Simulation summary

When orthorhombic Ca2CrRe2O12 (Pba2) is calculated with DFT-r2SCAN, the net spin moment is 0.0 Bohr magnetons per atom.